First-principles data

At the the learned potential PET-MAD (on structures that it relaxed and DFT didn't) level, Sr2Mg(BO3)2 (C2/m) (ion: H, by: interstitial) shows a H interstitial migration energy E_m (machine learning interatomic potential) of 0.40 eV.

At the the learned potential PET-OMat (on structures that it relaxed and DFT didn't) level, intermetallic SmThMg2 (Fm-3m, No. 225) (ion: H, by: interstitial) shows a H interstitial migration energy E_m (machine learning interatomic potential) of 0.19 eV and a MLFF-predicted migration energy E_m for 3D diffusion of H_i of 0.19 eV.